Relaxed structures from a DFT study of MoCl5 adsorbed on GaN(0001), with OH on three in four of the top Ga atoms and H2O on the rest

They can include metastable forms and reference structures, such as a clean host or a free molecule. Learned potentials proposed many of the starting structures, and made any amorphous part.

A slab (Ga48H24N48O12), relaxed in r2SCAN+rVV10 with the first 57 atoms held:
132
Lattice="11.0056 0 0 -5.5028 9.5311 0 0 0 29" pbc="T T F"
H 1.828 0.011 5
H -0.904 1.588 5.001
H 1.827 3.166 5.001
H 7.331 3.188 5
H 4.599 4.765 5.001
H 7.33 6.343 5
H 1.828 6.365 5.001
H -0.904 7.942 5.001
H 1.827 9.52 5.001
N 7.339 0.003 6.021
N 4.586 1.588 5.954
N 10.085 1.588 6.021
N 1.836 3.18 6.021
N 7.339 3.174 6.02
N -0.917 4.766 5.954
N 4.582 4.765 6.021
N -3.667 6.357 6.02
N 1.836 6.351 6.021
N -0.921 7.942 6.021
N 4.586 7.942 5.954
N -3.667 9.528 6.02
Ga 3.708 0.068 6.604
Ga 0.917 1.588 6.64
Ga 6.341 1.589 6.604
Ga 3.708 3.109 6.604
Ga -1.795 3.245 6.604
Ga 0.839 4.766 6.604
Ga 6.42 4.765 6.64
Ga -1.795 6.286 6.604
Ga 3.708 6.422 6.604
Ga 0.917 7.942 6.64
Ga 6.342 7.943 6.604
Ga 3.708 9.463 6.603
N 3.668 0 8.56
N 9.171 0 8.56
N 0.917 1.589 8.56
N 6.42 1.589 8.56
N -1.834 3.177 8.56
N 3.668 3.177 8.56
N 0.917 4.766 8.56
N 6.42 4.766 8.56
N -1.834 6.354 8.56
N 3.668 6.354 8.56
N -4.586 7.943 8.56
N 0.917 7.943 8.56
Ga 1.834 0 9.198
Ga 7.337 0 9.198
Ga -0.917 1.589 9.198
Ga 4.586 1.589 9.198
Ga 1.834 3.177 9.198
Ga 7.337 3.177 9.198
Ga -0.917 4.766 9.198
Ga 4.586 4.766 9.198
Ga -3.668 6.354 9.198
Ga 1.834 6.354 9.198
Ga -0.917 7.943 9.198
Ga 4.586 7.943 9.198
N -0.916 1.595 11.135
N 4.592 1.591 11.145
N 1.84 3.164 11.139
N 7.331 3.167 11.136
N 4.583 4.779 11.136
N -3.661 6.349 11.147
N 1.832 6.355 11.137
N -0.92 7.944 11.142
N 4.586 7.951 11.145
N -3.677 9.526 11.137
N 1.836 9.525 11.141
N -0.915 4.777 11.152
Ga 3.662 0.005 11.783
Ga 9.172 0.009 11.8
Ga 0.911 1.578 11.788
Ga 6.425 1.574 11.807
Ga 3.681 3.185 11.778
Ga 9.166 3.181 11.772
Ga 0.931 4.757 11.77
Ga 6.417 4.756 11.774
Ga -1.83 6.368 11.808
Ga 3.664 6.371 11.795
Ga 0.914 7.942 11.794
Ga 6.416 7.936 11.795
N 3.654 0.014 13.708
N 9.184 0.031 13.738
N 0.911 1.572 13.729
N -1.844 3.197 13.707
N 3.689 3.201 13.725
N 0.942 4.731 13.721
N 6.414 4.745 13.698
N 3.652 6.387 13.738
N 0.91 7.931 13.72
N 6.425 7.916 13.746
N 6.429 1.56 13.765
N -1.825 6.37 13.803
Ga 1.861 3.139 14.305
Ga -0.899 4.757 14.29
Ga 7.323 6.324 14.331
Ga -0.918 1.615 14.379
Ga 4.587 1.588 14.356
Ga 7.334 3.162 14.366
Ga 4.587 4.802 14.354
Ga 1.82 6.353 14.366
Ga -0.9 7.997 14.414
Ga 4.586 7.964 14.407
Ga -3.666 9.514 14.382
Ga 1.854 9.498 14.418
O 1.691 0.017 16.21
O 4.43 1.796 16.191
O -0.757 2.015 16.188
O 2.095 2.787 16.213
O 7.517 3.32 16.194
O -0.643 4.631 16.208
O 4.8 5.004 16.18
O 7.128 5.993 16.241
O 1.606 6.057 16.179
O 4.503 8.051 16.23
O -0.945 8.346 16.21
O 1.885 9.235 16.228
H 3.078 2.439 16.332
H 6.121 5.746 16.345
H -0.598 3.634 16.395
H 0.219 5.103 16.426
H 7.513 5.087 16.414
H 1.567 1.992 16.457
H 2.789 8.972 16.484
H 4.463 0.908 16.584
H 9.389 1.931 16.624
H 6.724 3.002 16.648
H 4.073 5.504 16.574
H -0.043 8.396 16.562
H 5.276 8.53 16.568
H -3.075 9.075 16.622
H 1.721 6.874 16.682

A slab (Ga48H24N48O12), relaxed in r2SCAN+rVV10 with the first 57 atoms held:
132
Lattice="11.0056 0 0 -5.5028 9.5311 0 0 0 29" pbc="T T F"
H 1.828 0.011 5
H -0.904 1.588 5.001
H 1.827 3.166 5.001
H 7.331 3.188 5
H 4.599 4.765 5.001
H 7.33 6.343 5
H 1.828 6.365 5.001
H -0.904 7.942 5.001
H 1.827 9.52 5.001
N 7.339 0.003 6.021
N 4.586 1.588 5.954
N 10.085 1.588 6.021
N 1.836 3.18 6.021
N 7.339 3.174 6.02
N -0.917 4.766 5.954
N 4.582 4.765 6.021
N -3.667 6.357 6.02
N 1.836 6.351 6.021
N -0.921 7.942 6.021
N 4.586 7.942 5.954
N -3.667 9.528 6.02
Ga 3.708 0.068 6.604
Ga 0.917 1.588 6.64
Ga 6.341 1.589 6.604
Ga 3.708 3.109 6.604
Ga -1.795 3.245 6.604
Ga 0.839 4.766 6.604
Ga 6.42 4.765 6.64
Ga -1.795 6.286 6.604
Ga 3.708 6.422 6.604
Ga 0.917 7.942 6.64
Ga 6.342 7.943 6.604
Ga 3.708 9.463 6.603
N 3.668 0 8.56
N 9.171 0 8.56
N 0.917 1.589 8.56
N 6.42 1.589 8.56
N -1.834 3.177 8.56
N 3.668 3.177 8.56
N 0.917 4.766 8.56
N 6.42 4.766 8.56
N -1.834 6.354 8.56
N 3.668 6.354 8.56
N -4.586 7.943 8.56
N 0.917 7.943 8.56
Ga 1.834 0 9.198
Ga 7.337 0 9.198
Ga -0.917 1.589 9.198
Ga 4.586 1.589 9.198
Ga 1.834 3.177 9.198
Ga 7.337 3.177 9.198
Ga -0.917 4.766 9.198
Ga 4.586 4.766 9.198
Ga -3.668 6.354 9.198
Ga 1.834 6.354 9.198
Ga -0.917 7.943 9.198
Ga 4.586 7.943 9.198
N 1.839 0.002 11.136
N 4.593 1.592 11.139
N 10.084 1.584 11.146
N 1.825 3.184 11.146
N 7.343 3.174 11.139
N -0.908 4.763 11.148
N 4.582 4.766 11.128
N 7.335 6.345 11.132
N 1.828 6.361 11.148
N -0.911 7.942 11.139
N 4.582 7.95 11.139
N 1.832 9.527 11.154
Ga 3.681 0.003 11.775
Ga 0.912 1.587 11.771
Ga 6.425 1.59 11.802
Ga -1.829 3.179 11.803
Ga 3.668 3.179 11.772
Ga 0.918 4.78 11.819
Ga 6.41 4.753 11.773
Ga -1.831 6.351 11.773
Ga 3.668 6.357 11.784
Ga 0.915 7.945 11.823
Ga 6.417 7.938 11.757
Ga 3.663 9.53 11.816
N 3.68 0.012 13.718
N 0.923 1.578 13.713
N -1.826 3.173 13.749
N 3.661 3.181 13.707
N 6.402 4.753 13.702
N -1.842 6.347 13.706
N 3.678 6.363 13.706
N -4.574 7.934 13.7
N 6.417 1.601 13.75
N 0.927 4.783 13.795
N 0.893 7.948 13.773
N 3.665 9.524 13.778
Ga 1.841 3.176 14.3
Ga 7.335 6.33 14.263
Ga -3.656 9.524 14.269
Ga 7.315 0.008 14.434
Ga -0.911 1.584 14.387
Ga 4.584 1.608 14.364
Ga 7.337 3.184 14.373
Ga -0.925 4.769 14.424
Ga 4.564 4.775 14.371
Ga 1.862 6.392 14.435
Ga -0.944 7.938 14.377
Ga 4.596 7.927 14.368
O 7.221 0.253 16.238
O -0.476 1.662 16.177
O 4.301 1.813 16.186
O 1.851 2.866 16.221
O 7.39 3.483 16.2
O 4.378 4.831 16.188
O -0.993 5.047 16.219
O 7.056 6.16 16.199
O 2.1 6.756 16.208
O 5.042 7.825 16.179
O -1.376 8.012 16.184
O -3.549 9.264 16.193
H -2.693 8.66 16.344
H 2.671 2.339 16.443
H 1.009 2.364 16.446
H 7.015 5.186 16.415
H 6.161 6.584 16.376
H -4.375 8.829 16.501
H 4.498 3.942 16.551
H -1.603 4.425 16.632
H 2.607 6.03 16.603
H -1.282 7.118 16.561
H 4.716 1.103 16.693
H 7.069 2.721 16.697
H 4.246 7.647 16.698
H 1.747 8.92 16.674
H 9.787 1.57 16.782
